Calculated properties

Within SCAN, ordered AlP₀.₂₅As₀.₅Sb₀.₂₅ in R3m, #160 is found to have a CBM effective mass of 0.33 m_e.
BaVAsO₆ in P312, #149 was studied in r2SCAN+D3(BJ), where its CBM effective mass equals 1.11 m_e.
ordered KNa₀.₅Li₀.₅ZnSe₂ in C222, #21 was studied in r²SCAN, where its CBM effective mass equals 0.22 m_e.
Within GGA-PBEsol, ordered In₀.₂Al₀.₈Sb₀.₈P₀.₂ in Cm, #8 is found to have a CBM effective mass of 0.27 m_e.
Within GGA-PBEsol, ordered Mg₀.₇₅Cd₀.₂₅Te₀.₅S₀.₅ in Cmm2, #35 is found to have a CBM effective mass of 0.20 m_e.
Within BEEF-vdW, KAu₂PSe₄ in I222, #23 is found to have a CBM effective mass of 0.36 m_e.
Within SCAN, Cs₂Rb₂CdP₂ in R3̄m, #166 is found to have a CBM effective mass of 0.30 m_e.
ordered In₂Se₁.₅S₁.₅ in Cm, #8 was studied in LDA (remark: doubtful), where its CBM effective mass equals 0.33 m_e.
Within PBEsol+D3(BJ), RbKMgH4 in I4mm is found to have a CBM effective mass of 0.43 m_e.
PbGe₂Br₆ in C2/m, #12 was studied in rVV10, where its CBM effective mass equals 0.38 m_e.
Within OFR2, Na₂LaBiTe₃S in Pm, #6 is found to have a CBM effective mass of 0.28 m_e.
Within GGA-PBEsol, AuCuAl2O4 in P-6m2 is found to have a CBM effective mass of 0.67 m_e.
ordered Na₀.₅Li₀.₅BeP in P3̄m1, #164 was studied in GGA-PBEsol, where its CBM effective mass equals 0.40 m_e.
Na₂PdClBr₃ in Amm2, #38 was studied in BLYP, where its CBM effective mass equals 0.74 m_e.
Within r²SCAN, MgAg₂SiSe₄ in Pmn2₁, #31 is found to have a CBM effective mass of 0.17 m_e.
Cu2BrI in P42cm was studied in PBEsol+D3(BJ), where its CBM effective mass equals 0.39 m_e.
Within r²SCAN, SnPb3Se2Te2 in Fmm2 (remark: doubtful: the gap is so narrow that the bands may be inverted) is found to have a CBM effective mass of 0.19 m_e.
SnHgSe₂ in R3m, #160 was studied in LDA, where its CBM effective mass equals 0.37 m_e.
Ba₂CN₂I₂ in C2/m, #12 was studied in GGA-PBEsol (remark: doubtful), where its CBM effective mass equals 0.88 m_e.
Mg4ZnSSe4 in R3m was studied in GGA-PBEsol, where its CBM effective mass equals 0.17 m_e.
Within LDA, Rb₂NaRhBr₆ in P3̄m1, #164 is found to have a CBM effective mass of 0.82 m_e.
Cd4STe3 in I-42m was studied in GGA-PBEsol, where its CBM effective mass equals 0.06 m_e.
ordered Sr₃Al₂As₂.₅P₁.₅ in P1, #1 was studied in GGA-PBEsol, where its CBM effective mass equals 0.64 m_e.
Within HSE, CdIn4P4Se in R3m is found to have a CBM effective mass of 0.08 m_e.
MgSiAsP in I2₁2₁2₁, #24 was studied in LDA, where its CBM effective mass equals 0.32 m_e.
Within r²SCAN, Au2Ga2TeSe3 in C2 is found to have a CBM effective mass of 0.07 m_e.
Cs₂BaMnBr₆ in P3̄m1, #164 was studied in r²SCAN, where its CBM effective mass equals 1.54 m_e.
Within vdW-DF3-opt1, ordered Cs₀.₅Li₀.₅CuBr₂ in I222, #23 is found to have a CBM effective mass of 0.52 m_e.
Within LDA, NaK₂P in Fm3̄m, #225 is found to have a CBM effective mass of 0.11 m_e.
Li₄ZnN₂ in R3̄m, #166 was studied in r²SCAN, where its CBM effective mass equals 0.62 m_e.
Within SCAN+rVV10, Pb2ZnI6 in P-31m is found to have a CBM effective mass of 0.68 m_e.
AsSe₂S₃F in P1, #1 was studied in rVV10 (remark: doubtful), where its CBM effective mass equals 0.81 m_e.